Computed values

DFT-r2SCAN gives PdIrTeO₆ (No. 163) a total magnetic moment per atom of 0.11 μB per atom.
r²SCAN+rVV10 gives K₂PbNpSe₄ (No. 10) a total magnetic moment per atom of 0.00 μB per atom.
r²SCAN+U+rVV10 predicts that TlIn₂CrBr₆ (No. 14) has a total magnetic moment per atom of 0.30 μB per atom.
r²SCAN+U gives Na₉U₃Si₄O₂₀F₂ (No. 10) a total magnetic moment per atom of 0.03 μB per atom.